[r2SCAN] orthorhombic tantalum nickel sulfide (space group Cmcm), r2SCAN-optimized geometry with lattice parameters a < b < c (remark: without dispersion, so weakly bound layers or chains may lie too far apart; its Fermi surface is small, so slight doping could change this greatly; it has a gap, or nearly one, in some functional, so may be no metal): ballistic conductance per unit area across the (001) plane = 0.0111 ×10¹⁵ S/m², ballistic conductance per unit area across the (100) plane = 0.0372 ×10¹⁵ S/m², ballistic conductance per unit area across the (010) plane = 0.00489 ×10¹⁵ S/m², ballistic conductance per unit area across the (110) plane = 0.0360 ×10¹⁵ S/m², ballistic conductance per unit area across the (101) plane = 0.0364 ×10¹⁵ S/m², ballistic conductance per unit area across the (011) plane = 0.00916 ×10¹⁵ S/m²